DFT results

* clean amorphous InGaZnO₄ surface, Sn atom (bonded to 4 N, and to 2 O of the surface) of intact adsorbed Sn(NMe2)4, surface concentration Γ = 0.86 nm⁻²: PBEsol ΔSCF on r²SCAN+rVV10 geometries (remark: not checked against measurements; one small patch, and a learned potential made the glass) core-level Sn 3d5/2 binding-energy shift (relative to Sn bonded to 4 N in gaseous Sn(NMe2)4) 0.82 eV